O_i in low-density a-InGaZnO$_4$ (ρ = 5.53 g/cm³), at a site where it rests at charge 0 as a peroxide ion, with O bonded to Zn at 2.05 Å, Zn at 2.05 Å, Zn at 2.35 Å, and O bonded to Zn at 2.14 Å, In at 2.20 Å, In at 2.26 Å, Fermi level at the conduction band minimum, against ½O2 by HSE (remark: a learned potential made the glass; not checked against measurements, and a related check on crystals missed; one site in one model) → formation energy (charge 0) 1.07 eV, formation energy (charge -2) -0.92 eV
clean Si(001)-2×1, band of the wag of SiH2 bonded to C and Ge (mixed with the rock of CH3 bonded to Si; one mode per cell) at the reacting site after the step SiH3CH3(g) → SiH2CH3* + H* (at neighbouring atoms of two dimers in one row (bare Si and bare Ge)), 2.4 nm² cell by GGA-PBEsol (remark: not checked against measurements; the product may have lower forms) → infrared intensity (per cell, field normal to the surface) 8.2 km/mol
one S atom filling a single Si vacancy 4.9 Å beneath the Ni/Si-terminated (111) facet of NiSi, b < a < c setting by r2SCAN+rVV10 on rescaled rev-vdW-DF2 geometries (remark: the same calculation in rev-vdW-DF2 missed its lab check on pure metals) → substitution energy (S taken from gaseous H2S minus H2, Si returned to solid Si) 1.01 eV
O migration in bulk fcc Rh by GGA-PBEsol (remark: the same calculation in r2SCAN missed its lab check) → migration barrier of the interstitial O 1.48 eV
tetragonal P4mm PbTiO$_3$(001) slab between two Ru-terminated RuAl(001) contacts held at the same potential, 17 cation planes thick, ending in TiO2, CsCl-type RuAl strained to fit the film, abrupt single-domain model, at the interface that the polarization points toward by r2SCAN+rVV10 (remark: not checked against measurements; the electrode is strained by up to 8.0%) → areal density of contacts from the film's O to the electrode's Ru 13.3 per nm², shortest length of contacts from the film's O to the electrode's Ru 2.12 Å, mean length of contacts from the film's O to the electrode's Ru 2.12 Å, areal density of contacts from the film's Ti to the electrode's Ru 26.6 per nm², shortest length of contacts from the film's Ti to the electrode's Ru 2.69 Å, mean length of contacts from the film's Ti to the electrode's Ru 2.69 Å
O vacancy in amorphous In–Ga–O with a cation ratio In:Ga of 3:1, simulation cell of 180 atoms, sample ID 8, Fermi level at the conduction band bottom, energies vs. ½O$_2$ by HSE (remark: a learned potential made the glass; not checked against measurements; corrected for the glass's own relaxation) → formation energy at the most stable site (charge +2) 1.05 eV
Si3N4 on the polar faces of GaN, N atom (bonded to 2 Si at 1.75 to 1.78 Å and 1 Ga at 1.98 Å; 2.7 Å from the defect's centre; 1.3 Å into the amorphous Si3N4 from the interface at the Ga face (0001) of GaN) at an N vacancy (charge -1; 1.5 Å into the amorphous Si3N4 from the interface at the Ga face (0001) of GaN) in a stack by HSE06 ΔSCF (remark: atoms' shifts narrowly missed their lab check; one small model of the interface; a bond of the stack has broken) → core-level N 1s binding-energy shift (relative to the same atom without the defect) -2.24 eV
isolated system of one neutral boron atom and one neutral zirconium atom, lowest-lying state found, measured from the free-atom dissociation limit by scalar-relativistic LDA (remark: not checked against measurements) → interaction energy (0.4 Å apart) 843.7 eV, interaction energy (0.45 Å apart) 609.9 eV, interaction energy (0.5 Å apart) 451.4 eV, interaction energy (0.6 Å apart) 262.2 eV, interaction energy (0.7 Å apart) 158.6 eV, interaction energy (0.8 Å apart) 95.54 eV
individual Cu atom on the (111) surface of Au by transition-state theory on r2SCAN+rVV10 (remark: this method missed its lab check on barriers; only a scale, as the barrier is under 3 kT) → rate per path of hopping in the easiest direction (250 °C) 1.7e+11 s⁻¹, rate per path of hopping in the easiest direction (400 °C) 3.1e+11 s⁻¹
removal of one fluorine atom from an isolated PdF$_2$ molecule to leave PdF by r2SCAN-D4//ωB97X-D3(BJ) (remark: not checked against measurements; a ground state's spin is unsure) → bond dissociation energy at 0 K 3.50 eV
gas-phase DEA reaction e⁻ + CF$_2$ClCF$_2$Cl → CF$_2$Cl⁻ + CF$_2$Cl, parent molecule: 1,2-dichlorotetrafluoroethane by PBE0-D3(BJ)//ωB97X-D3(BJ) (remark: not checked against measurements) → thermochemical threshold energy at 0 K 1.72 eV
cubic aluminum (Al) in Fm$\bar{3}$m, No. 225, H atoms dispersed at random in the lattice interstices, 12.0 defects per 100 lattice sites by r2SCAN on PBEsol geometries → density of states at the Fermi level 0.35 states/(eV atom)
dissociation of adsorbed CoH(PF$_3$) into adsorbed Co(PF$_3$) and H on Co(0001) by harmonic transition-state theory on r2SCAN+rVV10//rev-vdW-DF2 (remark: the same calculation in rev-vdW-DF2 missed its lab check on barriers; a ligand is bound by another atom than usual) → log10 of the forward rate constant in s⁻¹ (200 °C) 12.7, log10 of the forward rate constant in s⁻¹ (300 °C) 12.8, log10 of the forward rate constant in s⁻¹ (400 °C) 12.9
gaseous CrO2HEt, name: ethylhydridodioxochromium by CCSD(T)//ωB97X-D3(BJ) (remark: not checked against measurements; a large triples correction; spin-contaminated) → adiabatic ionization energy (the cation is rearranged) 7.35 eV
Σ41 (540)[001] symmetric tilt grain boundary in fcc Ag by PBEsol + Landauer transport (remark: the same calculation in r2SCAN missed its lab check; a lower structure may exist; may depend on the cell's size) → specific resistance 0.0742 fΩ m², mean electron reflection probability 6.27 %, Landauer conductance per area 0.8447 ×10¹⁵ S/m²
second intermediate in the aqueous cleavage of the Ge-Ge bond of Ge(GeH3)(OH)2-GeH3 (a cluster model of germanium) by HF with HCl, 3 further explicit waters, etchant at 1 mol/L, its parts already together, associative path; at this point: with the bond broken and a new group on the center by B3LYP-D4/C-PCM → Ge-Ge distance (bond to the leaving group) 4.123 Å, Ge-F distance (new bond) 1.782 Å, angle between the new bond and the bond to the leaving group 159 degrees